- Ti4Pt4AlInSb2 (space group I-4): vdW-DF2 (remark: doubtful: it includes the strain energy of another functional's geometry) heat of formation -0.60 eV/atom
- CuGaTe2 (space group P3m1): LDA (remark: doubtful: it includes the strain energy of another functional's geometry) heat of formation -0.15 eV/atom; vs measured: CuGaTe2 (I-42d): formation enthalpy -168.2 kJ/mol
- W3MoCr2 (space group P4/mmm): r²SCAN+rVV10 heat of formation 0.12 eV/atom
- FrCdI3 (space group C2/m): PBEsol heat of formation -1.13 eV/atom
- WCrB (space group Pnma): PBEsol heat of formation -0.40 eV/atom
- Cd3HgS4 (space group Pmn21): PBEsol heat of formation -0.54 eV/atom
- HfTiSe4 (space group C2/m), nanosheet, 1 ML: PET-OMAD-S (machine-learned potential) (remark: doubtful: it includes the strain energy of another functional's geometry) heat of formation -1.19 eV/atom
- HgGeSe (space group P21/m): r²SCAN (remark: doubtful: it relaxed to a cell whose proportions differ from the given one's by over 8%) heat of formation -0.10 eV/atom